Computed values

formula & symmetry & case & theory & density of states within about 0.4 eV of the Fermi level [states/eV per atom] \\
\hline
Al$_{3}$Nb$_{2}$Hf$_{4}$C$_{3}$ & C2/c & neutral Hf vacancy (VHf) (site 1 of 2), 24-atom host supercell & OFR2 & 0.437 \\